DFT results

MnLiHP₂O₇ in P1̄ | r²SCAN+U | Mn quadrupolar coupling magnitude 28.8 MHz | Mn NQR frequency ν_NQR (highest line) 7.85 MHz | electric field gradient (EFG) V_zz at hydrogen nuclei 2.04 ×10²¹ V/m² | η of the EFG at H 0.16 | H quadrupolar coupling magnitude 0.141 MHz | H NQR frequency ν_NQR (highest line) 0.111 MHz
ZnAuPdBa in R3m | r2SCAN meta-GGA | Pd quadrupolar coupling magnitude 110 MHz | Pd NQR frequency ν_NQR (highest line) 32.9 MHz | electric field gradient (EFG) V_zz at zinc nuclei 7.56 ×10²¹ V/m² | η of the EFG at Zn 0.00 | Zn quadrupolar coupling magnitude 22.3 MHz | Zn NQR frequency ν_NQR (highest line) 6.69 MHz
PtPdNiCr in I4̄m2 | r2SCAN meta-GGA | Ni quadrupolar coupling magnitude 3.25 MHz | Ni NQR frequency ν_NQR (highest line) 1.78 MHz | electric field gradient (EFG) V_zz at palladium nuclei 4.16 ×10²¹ V/m² | η of the EFG at Pd 0.23 | Pd quadrupolar coupling magnitude 66.4 MHz | Pd NQR frequency ν_NQR (highest line) 19.7 MHz
CrTiSi in Pnma | r2SCAN meta-GGA | Cr quadrupolar coupling magnitude 7.66 MHz | Cr NQR frequency ν_NQR (highest line) 4.28 MHz | electric field gradient (EFG) V_zz at silicon nuclei -1.03 ×10²¹ V/m² | η of the EFG at Si 0.45